compound, space group, functional, result
cubic K2SnCl6, Fm-3m, r²SCAN+rVV10, net magnetization 0.00 Bohr magnetons per atom
lithiated spinel LiVO2, -, r²SCAN+rVV10, computed VBM–CBM gap 0.34 eV
ScAu2In, Fm-3m, r2SCAN, density 12.02 g/cm3; E_compound − E_competing phases 17 meV per atom; cohesive energy (E_coh) 4.00 eV per atom; DOS at the Fermi level 0.43 per eV per atom
KCu4Te4, R-3m, r2SCAN, heat of formation -0.31 eV per atom
Na2CoMnO4, Imma, "the learned potential PET-OMATPES, at its own relaxed structure and not DFT's", MLIP-relaxed volume 9.84 Å³ per atom; formation energy from a machine learning potential at its own optimized geometries -1.772 eV per atom; ΔE_MLIP vs. competing phases (all phases MLIP-relaxed) 61 meV per atom
Cs2NaWBr6, Fm-3m, r²SCAN+rVV10, density 4.89 g/cm3; E_compound − E_competing phases 48 meV per atom; cohesive energy (E_coh) 3.40 eV per atom
SrTh4O9, I-4, r2SCAN, net magnetization 0.00 Bohr magnetons per atom
Lu12Ni5Pd2, Imm2, r2SCAN, density 10.52 g/cm3; E_compound − E_competing phases 55 meV per atom; cohesive energy (E_coh) 4.79 eV per atom; DOS at the Fermi level 0.88 per eV per atom